Computed values

VAcO3 [I4/mcm, tetragonal] by r2SCAN -> D_calc 8.65 g/cm³, energy relative to competing phases -160 meV atom⁻¹, energy of cohesion 6.63 eV/atom
CeAlBO5 [C2/c] by r2SCAN -> D_calc 5.44 g/cm³, energy of cohesion 6.66 eV/atom
VPtO4 [P21/m, monoclinic] by r2SCAN+U -> D_calc 7.74 g/cm³
FeSbO4 [Cmmm, orthorhombic] by r2SCAN+U -> D_calc 6.01 g/cm³, energy relative to competing phases -75 meV atom⁻¹; vs lab value: FeSbO4 (rutile, P42/mnm): density = 6 g/cm³ (powder)
Sr10As6O26 [P-3, trigonal] by r2SCAN -> D_calc 4.54 g/cm³, energy relative to competing phases -5 meV atom⁻¹, energy of cohesion 5.09 eV/atom
SrCoS2O8 [R-3, rhombohedral] by r2SCAN+U -> D_calc 3.99 g/cm³, energy relative to competing phases 24 meV atom⁻¹
MnSe [P63/mmc, hexagonal] by r2SCAN -> D_calc 5.60 g/cm³, energy relative to competing phases 27 meV atom⁻¹, energy of cohesion 3.79 eV/atom; vs lab value: MnSe (Fm-3m): cohesive energy = 680 kJ/mol (heats of formation); MnSe (cubic, Fm-3m): density = 5.45 g/cm³ (298 K)
W2V2O11 [P21/c, monoclinic] by r2SCAN+U -> D_calc 5.08 g/cm³, energy relative to competing phases 27 meV atom⁻¹
AgBe3AlO5 [R3m] by r2SCAN -> D_calc 4.75 g/cm³, energy relative to competing phases 17 meV atom⁻¹, energy of cohesion 5.85 eV/atom
211 MAX phase AlHf2C by r2SCAN -> D_calc 9.94 g/cm³, energy relative to competing phases 24 meV atom⁻¹, energy of cohesion 6.75 eV/atom, N(E_F) 0.27 per eV per atom; vs lab value: density = 9.94 g/cm³ (theoretical density from lattice parameters)
SrLu2H4O2 [I4/mmm] by r2SCAN -> D_calc 6.58 g/cm³, energy relative to competing phases 78 meV atom⁻¹, energy of cohesion 4.62 eV/atom
ordered Hf0.25Ti0.75IrSn [P-43m, cubic] by r2SCAN -> D_calc 10.84 g/cm³, energy relative to competing phases 51 meV atom⁻¹, energy of cohesion 5.85 eV/atom, N(E_F) 1.04 per eV per atom